First-principles data

| crystal | space group | case | method | remark | result |
|---|---|---|---|---|---|
| Fe-Al compound Fe₇Al | Fm3̄m | - | r2SCAN | doubtful: the cell is unstable against strain in DFT | elastic stiffness c11 129.4 GPa; elastic stiffness c12 182.0 GPa; elastic stiffness c44 93.59 GPa |
| Ba3La6Fe2Co | P-31m | - | MACE-MPA-0 (machine-learned potential) | - | elastic stiffness c11 32.31 GPa; elastic stiffness c12 19.84 GPa; elastic stiffness c13 10.14 GPa; elastic stiffness c33 26.83 GPa; elastic stiffness c44 1.99 GPa |
| CsCuBr2 | P4/nmm | - | PBEsol | - | elastic stiffness c11 31.40 GPa; elastic stiffness c12 34.33 GPa; elastic stiffness c13 7.26 GPa; elastic stiffness c33 35.69 GPa; elastic stiffness c44 3.84 GPa |
| Ta-Ti-Cu compound TaTiCu | P4/nmm | - | PET-OMat-S (machine-learned potential) | - | elastic stiffness c11 214.8 GPa; elastic stiffness c12 104.1 GPa; elastic stiffness c13 134.4 GPa; elastic stiffness c33 169.3 GPa; elastic stiffness c44 62.72 GPa |
| Ba₄N₂S | Fd3̄m | - | PBEsol | doubtful: the cell is unstable against strain in DFT | elastic stiffness c11 36.38 GPa; elastic stiffness c12 44.32 GPa; elastic stiffness c44 14.64 GPa |
| Sn5Se4 | I4/m | - | SevenNet-0 (machine-learned potential) | - | elastic stiffness c11 -27.91 GPa; elastic stiffness c12 58.82 GPa; elastic stiffness c13 19.47 GPa; elastic stiffness c33 36.70 GPa; elastic stiffness c44 7.26 GPa |
| scandium titanium nitride (Sc₄Ti₂N) | I4/mmm | - | PET-OMat-S (machine-learned potential) | - | elastic stiffness c11 123.0 GPa; elastic stiffness c12 66.47 GPa; elastic stiffness c13 27.22 GPa; elastic stiffness c33 130.6 GPa; elastic stiffness c44 -50.26 GPa |
| Ru-Ni-Cu-Al compound RuNiCu₉Al | P3m1 | - | PET-OMat-S (machine-learned potential) | - | elastic stiffness c11 259.3 GPa; elastic stiffness c12 117.3 GPa; elastic stiffness c13 83.84 GPa; elastic stiffness c33 289.4 GPa; elastic stiffness c44 32.71 GPa |
| MnAu2Ga | Fm-3m | on the lattice of MnRh2Ga | MACE-MPA-0 (machine-learned potential) | - | elastic stiffness c11 265.3 GPa; elastic stiffness c12 276.6 GPa; elastic stiffness c44 105.7 GPa |
| Ta | Fm-3m | - | r2SCAN | doubtful: the cell is unstable against strain in DFT | elastic stiffness c11 132.8 GPa; elastic stiffness c12 232.8 GPa; elastic stiffness c44 82.45 GPa |
| Cu₂SnSTe₂ | P3m1 | - | MACE-MPA-0 (machine-learned potential) | - | elastic stiffness c11 55.44 GPa; elastic stiffness c12 67.41 GPa; elastic stiffness c13 50.17 GPa; elastic stiffness c33 82.21 GPa; elastic stiffness c44 13.56 GPa |
| cesium lithium rhodium fluoride (Cs₂LiRhF₆) | Fm3̄m | - | PET-MAD-S 1.6 (machine-learned potential) | - | elastic stiffness c11 39.87 GPa; elastic stiffness c12 46.83 GPa; elastic stiffness c44 29.90 GPa |
| titanium nitride (Ti₈N) | P4₂/mnm | - | PBEsol | doubtful: the cell is unstable against strain in DFT | elastic stiffness c11 -78.54 GPa; elastic stiffness c12 373.6 GPa; elastic stiffness c13 83.37 GPa; elastic stiffness c33 215.5 GPa; elastic stiffness c44 33.39 GPa |
| MgSc2GeO6 | P-6m2 | - | rigid-ion Morse (force field) | - | elastic stiffness c11 169.6 GPa; elastic stiffness c12 269.3 GPa; elastic stiffness c13 99.95 GPa; elastic stiffness c33 187.3 GPa; elastic stiffness c44 68.47 GPa |
| Kr (krypton) | P6₃/mmc | - | PET-MAD-S 1.6+D3(BJ) (machine-learned potential) | - | elastic stiffness c11 1.30 GPa; elastic stiffness c12 3.61 GPa; elastic stiffness c13 0.85 GPa; elastic stiffness c33 3.99 GPa; elastic stiffness c44 0.42 GPa |
| Cd₂NF | I4₁/amd | - | SevenNet-l3i5 (machine-learned potential) | - | elastic stiffness c11 28.69 GPa; elastic stiffness c12 186.4 GPa; elastic stiffness c13 52.45 GPa; elastic stiffness c33 58.12 GPa; elastic stiffness c44 24.34 GPa |
| MgAuCl3 | R-3 | - | PET-OMAD-S (machine-learned potential) | - | elastic stiffness c11 36.05 GPa; elastic stiffness c12 46.11 GPa; elastic stiffness c13 -2.18 GPa; elastic stiffness c33 31.17 GPa; elastic stiffness c44 2.08 GPa |
| SiSe₂ (silicon diselenide) | P3̄m1 | same cell size and shape as SiS₂ | PET-OMat-S+D3(BJ) (machine-learned potential) | - | elastic stiffness c11 225.3 GPa; elastic stiffness c12 72.78 GPa; elastic stiffness c13 31.46 GPa; elastic stiffness c33 72.65 GPa; elastic stiffness c44 -3.27 GPa |
| La3InTe6 | R3m | - | PET-OMAD-S+D3(BJ) (machine-learned potential) | - | elastic stiffness c11 34.86 GPa; elastic stiffness c12 34.59 GPa; elastic stiffness c13 33.44 GPa; elastic stiffness c33 67.39 GPa; elastic stiffness c44 -6.28 GPa |
| lutetium bismuth oxide (LuBiO₄) | I4₁/amd | - | PET-MAD-S 1.6+D3(BJ) (machine-learned potential) | doubtful: the cell is unstable against strain in DFT | elastic stiffness c11 206.1 GPa; elastic stiffness c12 53.58 GPa; elastic stiffness c13 87.81 GPa; elastic stiffness c33 305.1 GPa; elastic stiffness c44 47.57 GPa |
| Au-Cu-Bi compound Au₂CuBi | Fm3̄m | - | PET-MAD-S 1.6 (machine-learned potential) | - | elastic stiffness c11 75.85 GPa; elastic stiffness c12 99.47 GPa; elastic stiffness c44 -74.95 GPa |
| Nb-Cu compound NbCu₄ | R3̄m | - | PET-OMat-S (machine-learned potential) | - | elastic stiffness c11 166.2 GPa; elastic stiffness c12 142.3 GPa; elastic stiffness c13 88.32 GPa; elastic stiffness c33 238.8 GPa; elastic stiffness c44 50.75 GPa |
| sodium chromium telluride (NaCrTe₂) | R3̄m | - | PET-OMat-S (machine-learned potential) | doubtful: the cell is unstable against strain in DFT | elastic stiffness c11 46.80 GPa; elastic stiffness c12 13.50 GPa; elastic stiffness c13 18.39 GPa; elastic stiffness c33 93.66 GPa; elastic stiffness c44 -8.97 GPa |
| LaCu₂BiO₂Se₂ | P4mm | - | MACE-MPA-0 (machine-learned potential) | - | elastic stiffness c11 128.4 GPa; elastic stiffness c12 45.12 GPa; elastic stiffness c13 50.73 GPa; elastic stiffness c33 86.21 GPa; elastic stiffness c44 -8.92 GPa |